{"formula": "Ga₂O₃ in the amorphous state", "case": "O atom (neighbours Ga at 1.85 Å (which has 4 O), Ga at 1.85 Å (4 O), Ga at 2.25 Å (5 O)), non-defective cell, melt-quench realization 1, spectrum broadened by 1 eV, photon energies calibrated using the experimental ZnO peak", "xc": "r2SCAN with a full core hole", "remark": "not checked against measurements; a learned potential made the glass", "O K-edge absorption cross section at the 1st of 3 peaks [Mb]": 1.19, "σ_peak (O K-edge, 2nd of 3 peaks) [Mb]": 0.89, "σ_abs at the 3rd of 3 O K-edge peaks [Mb]": 0.35}
{"formula": "In₂O₃ in the amorphous state", "case": "O atom (neighbours In at 2.06 Å (which has 5 O), In at 2.17 Å (5 O), In at 2.23 Å (5 O), In at 2.45 Å (6 O)), non-defective cell, melt-quench realization 2, spectrum broadened by 1 eV, photon energies calibrated using the experimental ZnO peak", "xc": "LAK with a full core hole on r2SCAN geometries", "remark": "not checked against measurements; a learned potential made the glass", "O K-edge absorption cross section at the 1st of 3 peaks [Mb]": 0.92, "σ_peak (O K-edge, 2nd of 3 peaks) [Mb]": 1.06, "σ_abs at the 3rd of 3 O K-edge peaks [Mb]": 0.35}
{"formula": "amorphous 1:3:2 indium-gallium-zinc oxide", "case": "O atom (of a hydroxyl; neighbours Zn at 2.03 Å (which has 5 O), In at 2.11 Å (6 O), Zn at 2.23 Å (6 O); H at 0.967 Å; 0.97 Å from the defect) at interstitial H (charge +1; as a hydroxyl; nearest metals Zn at 2.4 Å, In at 2.4 Å, Zn at 2.5 Å, Zn at 2.7 Å and Zn at 2.7 Å), broadening of 1 eV, energy axis shifted so the ZnO peak matches experiment", "xc": "r2SCAN with a full core hole", "remark": "not checked against measurements; a learned potential made the glass", "O K-edge absorption cross section at the 1st of 3 peaks [Mb]": 1.27, "σ_peak (O K-edge, 2nd of 3 peaks) [Mb]": 0.99, "σ_abs at the 3rd of 3 O K-edge peaks [Mb]": 0.85}
{"formula": "amorphous InGaZnO4", "case": "O atom (neighbours Ga at 1.90 Å (which has 4 O), Ga at 1.90 Å (4 O), Zn at 2.09 Å (4 O), Zn at 2.20 Å (5 O); 2.72 Å from the defect) at an O vacancy (charge +2; the missing O was bonded to 1 Ga and 3 Zn; nearest metals Zn at 2.1 Å, Zn at 2.6 Å, Zn at 2.7 Å, Ga at 2.9 Å and In at 3.5 Å), 1 eV broadening, energy scale calibrated to ZnO's measured peak", "xc": "r2SCAN with half a core hole", "remark": "not checked against measurements; a learned potential made the glass", "O K-edge absorption cross section at the 1st of 3 peaks [Mb]": 0.97, "σ_peak (O K-edge, 2nd of 3 peaks) [Mb]": 1.08, "σ_abs at the 3rd of 3 O K-edge peaks [Mb]": 0.71}
{"formula": "amorphous oxide of In and Zn in the atomic ratio 1:1", "case": "O atom (neighbours Zn at 2.00 Å (which has 4 O), Zn at 2.01 Å (4 O), In at 2.09 Å (5 O), In at 2.25 Å (6 O)), non-defective cell, melt-quench realization 4, spectrum broadened by 1 eV, photon energies calibrated using the experimental ZnO peak", "xc": "r2SCAN with half a core hole", "remark": "not checked against measurements; a learned potential made the glass", "O K-edge absorption cross section at the 1st of 3 peaks [Mb]": 0.96, "σ_peak (O K-edge, 2nd of 3 peaks) [Mb]": 1.18, "σ_abs at the 3rd of 3 O K-edge peaks [Mb]": 0.37}
{"formula": "amorphous 5:1:3 indium-gallium-zinc oxide", "case": "O atom (neighbours Ga at 1.89 Å (which has 4 O), Zn at 2.10 Å (4 O), In at 2.24 Å (6 O), In at 2.27 Å (6 O)), non-defective cell, melt-quench realization 3, spectrum broadened by 1 eV, photon energies calibrated using the experimental ZnO peak", "xc": "r2SCAN with a full core hole", "remark": "not checked against measurements; a learned potential made the glass", "O K-edge absorption cross section at the 1st of 2 peaks [Mb]": 1.11, "σ_peak (O K-edge, 2nd of 2 peaks) [Mb]": 0.88}
{"formula": "amorphous oxide of In and Ga in the atomic ratio 3:1", "case": "O atom (neighbours Ga at 1.85 Å (which has 4 O), In at 2.24 Å (6 O), In at 2.25 Å (5 O)), non-defective cell, melt-quench realization 3, spectrum broadened by 1 eV, photon energies calibrated using the experimental ZnO peak", "xc": "r2SCAN with a full core hole", "remark": "not checked against measurements; a learned potential made the glass", "O K-edge absorption cross section at the 1st of 2 peaks [Mb]": 1.08, "σ_peak (O K-edge, 2nd of 2 peaks) [Mb]": 0.83}
{"formula": "amorphous 1:1:4 indium-gallium-zinc oxide", "case": "O atom (neighbours Ga at 1.89 Å (which has 4 O), Zn at 1.91 Å (4 O), In at 2.13 Å (5 O); 2.3 Å from the defect) at an O vacancy (charge +2; the missing O was bonded to 1 In, 1 Ga and 1 Zn; nearest metals In at 2.3 Å, Zn at 2.5 Å, Ga at 2.7 Å, In at 3.4 Å and In at 3.5 Å), broadening of 1 eV, energy axis shifted so the ZnO peak matches experiment", "xc": "r2SCAN with a full core hole", "remark": "not checked against measurements; a learned potential made the glass", "O K-edge absorption cross section at the 1st of 3 peaks [Mb]": 1.01, "σ_peak (O K-edge, 2nd of 3 peaks) [Mb]": 0.77, "σ_abs at the 3rd of 3 O K-edge peaks [Mb]": 0.47}
{"formula": "amorphous 4:1:1 indium-gallium-zinc oxide", "case": "O atom (neighbours In at 2.06 Å (which has 5 O), In at 2.12 Å (5 O), In at 2.14 Å (5 O); 2.24 Å from the defect) at an O vacancy (charge +2; the missing O was bonded to 4 In; nearest metals In at 2.3 Å, In at 2.3 Å, In at 2.5 Å, In at 2.6 Å and Ga at 3.7 Å), broadening of 1 eV, energy axis shifted so the ZnO peak matches experiment", "xc": "r2SCAN with half a core hole", "remark": "not checked against measurements; a learned potential made the glass", "O K-edge absorption cross section at the 1st of 3 peaks [Mb]": 1.20, "σ_peak (O K-edge, 2nd of 3 peaks) [Mb]": 0.86, "σ_abs at the 3rd of 3 O K-edge peaks [Mb]": 0.60}
{"formula": "amorphous 3:1:1 indium-gallium-zinc oxide", "case": "O atom (neighbours In at 2.06 Å (which has 5 O), In at 2.09 Å (5 O), In at 2.15 Å (5 O)), non-defective cell, melt-quench realization 1, spectrum broadened by 1 eV, photon energies calibrated using the experimental ZnO peak", "xc": "r2SCAN with half a core hole", "remark": "not checked against measurements; a learned potential made the glass", "σ_abs at the only O K-edge peak [Mb]": 1.26}
{"formula": "amorphous In-Ga-Zn oxide (In:Ga:Zn = 2:1:1)", "case": "O atom (of a hydroxyl; neighbours In at 2.17 Å (which has 5 O), In at 2.29 Å (6 O), In at 2.37 Å (6 O); H at 0.986 Å; 0.99 Å from the defect) at interstitial H (charge +1; as a hydroxyl; nearest metals In at 2.5 Å, Ga at 2.7 Å, In at 2.7 Å, In at 2.8 Å and In at 3.1 Å), 1 eV broadening, energy scale calibrated to ZnO's measured peak", "xc": "LAK with a full core hole on r2SCAN geometries", "remark": "not checked against measurements; a learned potential made the glass", "O K-edge absorption cross section at the 1st of 3 peaks [Mb]": 1.20, "σ_peak (O K-edge, 2nd of 3 peaks) [Mb]": 0.82, "σ_abs at the 3rd of 3 O K-edge peaks [Mb]": 0.34}
{"formula": "amorphous In-Ga oxide (In:Ga = 1:1)", "case": "O atom (neighbours Ga at 1.82 Å (which has 4 O), Ga at 1.93 Å (5 O), In at 2.20 Å (5 O)), defect-free, quenched sample 2, 1 eV broadening, energy scale calibrated to ZnO's measured peak", "xc": "r2SCAN with half a core hole", "remark": "not checked against measurements; a learned potential made the glass", "O K-edge absorption cross section at the 1st of 4 peaks [Mb]": 1.19, "σ_peak (O K-edge, 2nd of 4 peaks) [Mb]": 0.81, "σ_abs at the 3rd of 4 O K-edge peaks [Mb]": 0.85, "O K-edge NEXAFS peak height (absolute cross section, 4th of 4 peaks) [Mb]": 0.47}
{"formula": "amorphous 1:3:6 indium-gallium-zinc oxide", "case": "O atom (neighbours Ga at 1.85 Å (which has 4 O), Zn at 1.93 Å (4 O), Zn at 1.99 Å (4 O), Zn at 2.13 Å (4 O)), non-defective cell, melt-quench realization 4, spectrum broadened by 1 eV, photon energies calibrated using the experimental ZnO peak", "xc": "r2SCAN with a full core hole", "remark": "not checked against measurements; a learned potential made the glass", "O K-edge absorption cross section at the 1st of 2 peaks [Mb]": 1.41, "σ_peak (O K-edge, 2nd of 2 peaks) [Mb]": 1.05}
{"formula": "amorphous 5:1:6 indium-gallium-zinc oxide", "case": "O atom (neighbours Zn at 1.96 Å (which has 5 O), Zn at 2.05 Å (4 O), In at 2.16 Å (6 O), In at 2.24 Å (5 O)), non-defective cell, melt-quench realization 1, spectrum broadened by 1 eV, photon energies calibrated using the experimental ZnO peak", "xc": "r2SCAN with half a core hole", "remark": "not checked against measurements; a learned potential made the glass", "O K-edge absorption cross section at the 1st of 3 peaks [Mb]": 1.03, "σ_peak (O K-edge, 2nd of 3 peaks) [Mb]": 1.08, "σ_abs at the 3rd of 3 O K-edge peaks [Mb]": 0.47}
{"formula": "amorphous 1:1:2 indium-gallium-zinc oxide", "case": "O atom (neighbours Ga at 1.91 Å (which has 5 O), Zn at 1.92 Å (4 O), In at 2.09 Å (6 O), Zn at 2.43 Å (5 O)), non-defective cell, melt-quench realization 3, spectrum broadened by 1 eV, photon energies calibrated using the experimental ZnO peak", "xc": "r2SCAN with a full core hole", "remark": "not checked against measurements; a learned potential made the glass", "O K-edge absorption cross section at the 1st of 4 peaks [Mb]": 0.83, "σ_peak (O K-edge, 2nd of 4 peaks) [Mb]": 0.71, "σ_abs at the 3rd of 4 O K-edge peaks [Mb]": 0.97, "O K-edge NEXAFS peak height (absolute cross section, 4th of 4 peaks) [Mb]": 0.34}
{"formula": "amorphous 10:1:1 indium-gallium-zinc oxide", "case": "O atom (neighbours Ga at 1.93 Å (which has 5 O), In at 2.09 Å (5 O), In at 2.13 Å (4 O), In at 2.50 Å (7 O)), non-defective cell, melt-quench realization 3, spectrum broadened by 1 eV, photon energies calibrated using the experimental ZnO peak", "xc": "r2SCAN with half a core hole", "remark": "not checked against measurements; a learned potential made the glass", "O K-edge absorption cross section at the 1st of 2 peaks [Mb]": 1.34, "σ_peak (O K-edge, 2nd of 2 peaks) [Mb]": 0.75}
{"formula": "amorphous 2:1:2 indium-gallium-zinc oxide", "case": "O atom (neighbours Ga at 1.85 Å (which has 4 O), Ga at 1.92 Å (5 O), Zn at 1.99 Å (4 O)), non-defective cell, melt-quench realization 3, spectrum broadened by 1 eV, photon energies calibrated using the experimental ZnO peak", "xc": "LAK with a full core hole on r2SCAN geometries", "remark": "not checked against measurements; a learned potential made the glass", "O K-edge absorption cross section at the 1st of 4 peaks [Mb]": 1.07, "σ_peak (O K-edge, 2nd of 4 peaks) [Mb]": 0.80, "σ_abs at the 3rd of 4 O K-edge peaks [Mb]": 0.68, "O K-edge NEXAFS peak height (absolute cross section, 4th of 4 peaks) [Mb]": 0.37}
{"formula": "amorphous 2:2:1 indium-gallium-zinc oxide", "case": "O atom (neighbours Zn at 1.94 Å (which has 4 O), In at 2.14 Å (6 O), In at 2.22 Å (5 O), Ga at 2.24 Å (5 O)), non-defective cell, melt-quench realization 1, spectrum broadened by 1 eV, photon energies calibrated using the experimental ZnO peak", "xc": "r2SCAN with half a core hole", "remark": "not checked against measurements; a learned potential made the glass", "O K-edge absorption cross section at the 1st of 4 peaks [Mb]": 0.90, "σ_peak (O K-edge, 2nd of 4 peaks) [Mb]": 0.99, "σ_abs at the 3rd of 4 O K-edge peaks [Mb]": 1.09, "O K-edge NEXAFS peak height (absolute cross section, 4th of 4 peaks) [Mb]": 0.40}
{"formula": "amorphous 3:1:2 indium-gallium-zinc oxide", "case": "O atom (neighbours Zn at 1.94 Å (which has 5 O), In at 2.12 Å (5 O), In at 2.31 Å (6 O), In at 2.33 Å (6 O)), non-defective cell, melt-quench realization 1, spectrum broadened by 1 eV, photon energies calibrated using the experimental ZnO peak", "xc": "r2SCAN with a full core hole", "remark": "not checked against measurements; a learned potential made the glass", "O K-edge absorption cross section at the 1st of 2 peaks [Mb]": 1.08, "σ_peak (O K-edge, 2nd of 2 peaks) [Mb]": 0.82}
{"formula": "amorphous 1:2:1 indium-gallium-zinc oxide", "case": "O atom (neighbours Ga at 1.83 Å (which has 4 O), Ga at 1.85 Å (4 O), Zn at 1.99 Å (4 O); 3.11 Å from the defect) at an O vacancy (charge +2; the missing O was bonded to 3 Ga; nearest metals Ga at 2.5 Å, Ga at 2.6 Å, Ga at 2.8 Å, Zn at 3.5 Å and Ga at 3.6 Å), broadening of 1 eV, energy axis shifted so the ZnO peak matches experiment", "xc": "r2SCAN with half a core hole", "remark": "not checked against measurements; a learned potential made the glass; includes a lasting rearrangement of the glass", "O K-edge absorption cross section at the 1st of 4 peaks [Mb]": 0.76, "σ_peak (O K-edge, 2nd of 4 peaks) [Mb]": 1.42, "σ_abs at the 3rd of 4 O K-edge peaks [Mb]": 0.87, "O K-edge NEXAFS peak height (absolute cross section, 4th of 4 peaks) [Mb]": 0.61}